Simulation summary

At the r2SCAN-D4//ωB97X-D3(BJ) level, the gas-phase ion-pair formation e⁻ + WCl5(PMe3) → WCl5⁻ + PMe3⁺ + e⁻ (remark: not checked against measurements) shows a thermochemical threshold energy at 0 K of 5.91 eV.
At the B3LYP-D4/C-PCM level, the first transition state in the aqueous cleavage of the Si-O bond of Si(OH)3-OH by NH2O⁻ (3 further explicit waters, etchant at 1 mol/L, associative path; at this point: Si-O forms) shows a Si-O distance (bond to the leaving group) of 1.706 Å, a magnitude of the imaginary frequency of 169 cm-1, a Si-O distance (forming bond) of 2.283 Å and an angle between the forming bond and the bond to the leaving group of 178 degrees.
At the HSE06-D3//r2SCAN+rVV10 level, InCl3 adsorbate on a bare silicon (100) substrate, p(2×2) buckled-dimer surface (coverage 0.85 per nm², reacted: split into In (on Si) and 3 × Cl (on Si), 3 In-Cl bonds opened) (remark: the same calculation in r2SCAN+rVV10 missed its lab check; counts from the monomer, though the vapour can be largely dimers; other products may be lower) shows a reactive adsorption energy from the gas (negative if exothermic) of -4.83 eV.
According to DFT (PBEsol), lutetium-doped wurtzite AlN (33.3% of cation sites) (0% biaxially strained (0001) film, disorder represented by a single Al32Lu16N48 SQS, concerted polarization flip through the flat-layered hexagonal structure) (remark: the same calculation in r2SCAN+rVV10 missed its lab check; real films switch at far lower fields) has an intrinsic coercive field from the path's steepest slope (forward) of 24.7 MV/cm and an intrinsic coercive field from the path's steepest slope (backward) of 24.8 MV/cm.
At the CCSD(T)//ωB97X-D3(BJ) level, InH3⁻ formation through loss of neutral NH3 in DEA to gaseous InH3(NH3) (remark: not checked against measurements) shows a thermochemical threshold energy at 0 K of 0.17 eV.
At the r2SCAN+rVV10 level, InMe3 adsorbed on hydroxylated anatase TiO2(001), with 4.7 terminal OH per nm² (molecular adsorption, coverage 0.78 nm⁻²) (remark: the real surface's reconstruction is left out) shows a net Bader charge on the adsorbate of 0.00 e and a vacuum level shift on adsorption of -0.07 eV.
According to r2SCAN + one-dimensional multiphonon theory with HSE06 coupling, an indium-site vacancy (V_In) in monoclinic InGaZnO4 (#10) (cations ordered, In site, first shell of 6 O with mean distance 2.19 Å, m_tot = 2 μB at q = -1 and 1 μB at q = -2) (remark: one charge is never the lowest (negative U); from an extrapolated curve; such values missed their lab check badly, and real capture can be far faster) has a direct multiphonon capture cross-section at 300 K (electron capture at charge -1) of 1.6e-21 cm².
According to a collision-limit estimate on r2SCAN-D4//PBE0-D3(BJ) with Lindemann falloff, the gas-phase reaction Ir(CH2CHCH2)(CO)3 → Ir(CO)3 + CH2CHCH2 (remark: not checked against measurements) has a log10 of an upper bound on the rate constant in s⁻¹ (300 °C, in 100 Pa of N2) of -2.2.
At the ωB97M-V//ωB97X-D3(BJ) level, gaseous Ni(O2CH) (name: (formato)nickel) (remark: not checked against measurements; the double hybrid and the other functionals disagree) shows a vertical electron affinity of 0.73 eV.
According to PBE0-D3(BJ)/SMD//B3LYP-D4, HO2⁻ oxidation of the germanium–hydrogen bond of GeH(GeH3)2-H, a cluster representing germanium, in aqueous medium (one-step oxidation pathway at c_etchant = 1 M, model with 2 additional explicit H₂O) (remark: this method missed its lab check; B3LYP-D4 and ωB97M-V disagree, so the saddle may be misplaced; ωB97M-V's barriers for Ge and SiGe are far above those from measured etch rates) has a Gibbs energy barrier at 25 °C (largest rise from the reactants or any minimum reached first) of 115.0 kJ/mol and a log10 of the Eyring rate per bond in s⁻¹ (25 °C, 1 mol/L of etchant) of -7.4.
At the DFT (PBEsol) level, the band of the antisymmetric Mo-O stretch of O bonded to Mo (mixed with the bend of OH bonded to Ge; one mode per cell) at the reacting site after the step O-H* + MoO2Cl2 → O-MoO2Cl* + HCl on OH/H-terminated Ge(100)-(2×1) (one of each per dimer, all OH on the same side of the dimer row) (slab model with a cell area of 1.3 nm²) (remark: not checked against measurements; the product may have lower forms; rough, from few k-points) shows an infrared intensity (per cell, summed over both in-plane directions) of 170 km/mol.
At the ωB97M-V//ωB97X-D3(BJ) level, gaseous BH3(PH3) (name: trihydrido(phosphine)boron) (remark: not checked against measurements) shows a vertical ionization energy of 11.16 eV and an adiabatic ionization energy of 9.50 eV.
At the RPBE//r2SCAN+rVV10 level, a neutral C atom on Si's site in clean Si(001)-2×1, strained by −3.0% in its plane (computational cell spanning 2.22 nm^2) (remark: r2SCAN+rVV10 missed its lab check; includes a rearrangement of the surface) shows a segregation energy from the ninth atomic layer to the third atomic layer (under a dimer row) (negative if favourable) of -0.66 eV.
At the RPBE//rev-vdW-DF2 level, the reaction Ti(NH2)Cl4* + H* → Ti(NH2)Cl3* + HCl* on N/Ti-terminated TiN(100) (remark: only an estimate, as no saddle converged; a reactant or product has no intact minimum) shows an activation barrier from the separately adsorbed reactants of 1.50 eV.
At the rev-vdW-DF2 level, BC adsorbed on Ru(0001) shows a shortest bond from adsorbate B to surface Ru of 2.06 Å, a shortest bond from adsorbate C to surface Ru of 1.97 Å and a B-C bond length within the adsorbate of 1.52 Å.
According to HSE06 on r2SCAN geometries, a Zn atom (bonded to 4 O; 2.32 Å from the defect) at interstitial H (charge -1; as a hydroxyl; nearest metals Zn at 2.3 Å, Zn at 2.5 Å, Zn at 2.6 Å, In at 2.9 Å and Zn at 2.9 Å) in amorphous indium gallium zinc oxide with an atomic ratio of In:Ga:Zn = 1:1:2 (remark: such values missed their lab check; a learned potential made the glass; it may ionize in a larger cell; metals trap two of the electrons, and in HSE06 such forms are almost never as stable as charge +1; includes a lasting rearrangement of the glass) has a quadrupole coupling C_Q of ⁶⁷Zn of -24.2 MHz.
At the LC-ωPBE-D3(BJ)/SMD//B3LYP-D4 with no outer waters level, the aqueous conversion of [ZrF(OH)(H2O)6]²⁺ (dodecahedral, singlet) to [ZrF(OH)(H2O)4]²⁺ (octahedral, singlet) (reaction balanced with liquid water) (remark: not checked against measurements) shows a standard Gibbs energy change at 25 °C of -7.2 kJ/mol.
According to HSE06 on r2SCAN+rVV10 geometries, a substrate-free Hf0.5Zr0.5O2 film 6 cation layers thick, cut parallel to the (100) plane of the non-polar Pbcn crystal (bare slab biaxially strained by +1.5%, Hf and Zr on alternating cation planes, indices based on a 4.9 × 5.7 × 5.2 Å unit cell) (remark: not checked against measurements) has a surface energy (mean of both faces, relative to the equally strained crystal) of 1.75 J/m², an energy relative to the bulk monoclinic (P21/c) phase without strain of 642.2 meV per cation, an energy of the equally strained crystal that it was cut from relative to the bulk monoclinic (P21/c) phase without strain of 87.5 meV per cation and a magnitude of the difference between its faces' vacuum levels of 0.00 eV.
At the optB88-vdW//rev-vdW-DF2 level, atomic Br adsorbed on Mo(110) precovered with 14.3 Si per nm² (1.12 nm² cell) (remark: the same calculation in rev-vdW-DF2 missed its lab check on clean surfaces) shows an adsorption energy (negative if bound) of -2.80 eV and a change in adsorption energy from the clean surface (positive if weaker) of 1.22 eV.
According to ωB97X-D3(BJ), the transition state of the gas-phase protolysis Pt(MeCp)(CH3)3 + H2O2 → Pt(MeCp)(CH3)2(OOH) + CH4 (on the singlet potential energy surface) has a Pt-C distance (breaking bond) of 2.30 Å, a Pt-C Mayer bond order (breaking bond) of 0.47, a H-O distance (breaking bond) of 1.32 Å, a H-O Mayer bond order (breaking bond) of 0.36, a Pt-O distance (forming bond) of 2.18 Å and a Pt-O Mayer bond order (forming bond) of 0.44.
At the CCSD(T)//ωB97X-D3(BJ) level, the gas-phase dissociative ionization e⁻ + Me2S → SMe⁺ + CH3 + 2 e⁻ (parent molecule: dimethyl sulfide) (remark: not checked against measurements) shows a thermochemical threshold energy at 0 K of 12.29 eV.
According to hybrid DFT (HSE06), a substitutional calcium impurity at the tungsten site (Ca_W) in 2H-WSe2 (#194) has a zero phonon line (hole capture at charge -2) of 1.09 eV, a relaxation energy (hole capture at charge -2) of 0.03 eV, an emission peak if radiative (hole capture at charge -2) of 1.07 eV and an emission width at 300 K (hole capture at charge -2) of 0.09 eV.
At the HSE06-D3//r2SCAN+rVV10 level, NH2(ads) on bare monoclinic-phase HfO2(-111) (molecular adsorption, coverage 0.76 nm⁻²) (remark: not checked against measurements) shows an adsorption energy (negative if bound) of -1.25 eV.
According to PBEsol on HSE06 geometries, Sn on Zn's site in wurtzite ZnO (P63mc) (charge +1, spin 1/2, about C3v symmetry, nucleus: Sn with 4 O at 2.01 to 2.02 Å, part of the defect and with the most spin) (remark: probably depends on the cell's size) has a net spin on the atom (in its Voronoi cell) of 0.103 electrons.